## clean W(110) surface, reaction [C2H6N]* + Hf(MeCp)2Me(OMe) → Me* + [C2H6N]Hf(MeCp)2(OMe) (Hf(MeCp)2Me(OMe) = methoxo(methyl)bis(methylcyclopentadienyl)hafnium) at a full inhibitor layer of bis(dimethylamino)dimethylsilane (bound by SiMe2(NMe2)2 → SiC4H12N* + C2H6N*; 1.3 per nm²), supercell area 1.48 nm², p_gas = 10 Pa
transition-state theory on r2SCAN+rVV10 results
remark: not checked against measurements; from a constrained structure, not a true saddle; the final products' energy is unknown; with estimated vibrations
log10 of the site-normalised net rate (s⁻¹) at 150 °C, parallel reactions not considered: -26.9
log10 of the site-normalised net rate (s⁻¹) at 250 °C, parallel reactions not considered: -22.8
log10 of the site-normalised net rate (s⁻¹) at 350 °C, parallel reactions not considered: -19.9